{"formula": "CuInW2O8", "sg": "C2/c, no. 15", "xc": "r2SCAN+D3(BJ)-ATM", "formation energy [eV per atom]": -2.0}
{"formula": "monoclinic H2CdO2", "measured": "H2CdO2 (phase not stated): formation enthalpy = -133.26 kcal/mol (298 K, active form)", "xc": "r2SCAN", "formation energy [eV per atom]": -1.2}
{"formula": "SrRuO3", "sg": "I4/mcm", "case": "+1% biaxial strain in the (110) plane, other dimensions held", "measured": "unstrained SrRuO3 (GdFeO3-type orthorhombic perovskite, Pnma): saturation moment per atom = 0.32 μB (approximate)", "xc": "PBEsol", "magnetic moment [μB per atom]": 0.3}
{"formula": "BeZnTe2", "sg": "P3m1", "case": "-0.75% biaxial strain in the (0001) plane", "xc": "PET-OMat-S (machine-learned potential)", "mean lattice thermal conductivity at 300 K [W/(m K)]": 18.30, "lattice thermal conductivity across the c axis at 300 K [W/(m K)]": 19.52, "lattice thermal conductivity along the c axis at 300 K [W/(m K)]": 15.85, "mean lattice thermal conductivity at 300 K with a single isotope of each element [W/(m K)]": 19.77}
{"formula": "GdNiAs", "sg": "P63/mmc", "case": "on the lattice of LaNiAs", "xc": "r2SCAN", "remark": "without LO-TO splitting", "highest zone-center phonon [cm⁻¹]": 216}
{"formula": "CuAl2-type Fe2B", "case": "at 16 GPa", "measured": "Fe2B (CuAl2 type, I4/mcm) at ambient pressure: saturation moment per atom = 1.27 μB", "xc": "r2SCAN", "magnetic moment [μB per atom]": 1.5}
{"formula": "YGeS", "sg": "P4/nmm, no. 129", "xc": "PET-MAD-S 1.6 (machine-learned potential)", "volume [Å³ per atom]": 21}
{"formula": "GeSi3", "sg": "R-3m, no. 166", "xc": "r2SCANh", "calculated band gap [eV]": 1.2}